| Compound | Symmetry | Functional | Reflectivity (450 nm) [%] | Reflectivity (550 nm) [%] | Reflectivity (633 nm) [%] | Reflectivity (650 nm) [%] |
|---|---|---|---|---|---|---|
| tetragonal Ag4SeF3 | I4/mmm | r2SCAN | 15 | 11 | 12 | 13 |
| tetragonal Ga4Zr2Y | I4/mmm | r2SCAN | 50 | 47 | 44 | 44 |
| hexagonal AgCa2 | P-62m | r2SCAN | 65 | 75 | 75 | 75 |
| CaPtGe2Si | I4mm | r2SCAN | 49 | 46 | 53 | 55 |
| rhombohedral YLaGeS | R3m | r²SCAN+rVV10 | 31 | 32 | 34 | 34 |
| cubic CuFeTi2 | Fm-3m | r2SCAN | 51 | 49 | 44 | 44 |
| Sc2Ni2Ga | C2/c | r2SCAN | 50 | 52 | 55 | 56 |
| tetragonal NaTeI4 | I-4m2 | r²SCAN+rVV10 | 41 | 50 | 52 | 53 |
| tetragonal GaCuMg6 | I4/mmm | r2SCAN | 88 | 87 | 87 | 86 |
| rhombohedral CuPd8Sr3 | R3m | r2SCAN | 48 | 53 | 56 | 57 |
| FeB-type CuYb | - | r2SCAN | 61 | 66 | 69 | 69 |
| tetragonal In2Mg2Ba | I4/mmm | r2SCAN | 43 | 57 | 61 | 61 |
| orthorhombic PtCaGe2 | Cmcm | r2SCAN | 41 | 38 | 40 | 41 |
| Zr4In2CN | P-3m1 | r2SCAN | 51 | 55 | 53 | 53 |
| tetragonal Zn2Pt2Sr | P4/nmm | r2SCAN | 53 | 61 | 63 | 62 |
| hexagonal SnZnMg14 | P-6m2 | r2SCAN | 88 | 88 | 88 | 88 |
| HfTiZn | P4/nmm | r2SCAN | 52 | 54 | 54 | 53 |
| tetragonal Cd3La4Li | I4/mmm | r2SCAN | 56 | 52 | 58 | 58 |
| tetragonal Ag2Pt3 | I4/mmm | r2SCAN | 61 | 69 | 70 | 71 |
| cubic ZnZr | Pm-3m | r2SCAN | 51 | 58 | 57 | 55 |
| hexagonal Sn3VLa | P6_3/mmc | r2SCAN | 54 | 60 | 59 | 59 |
| cubic GaMn5S8 | F-43m | r2SCAN | 28 | 27 | 20 | 26 |
| hexagonal Al3Ir2RhHf3 | P-62m | r2SCAN | 56 | 48 | 49 | 49 |
| SrPt4Si12 | Im-3 | r2SCAN | 43 | 41 | 50 | 53 |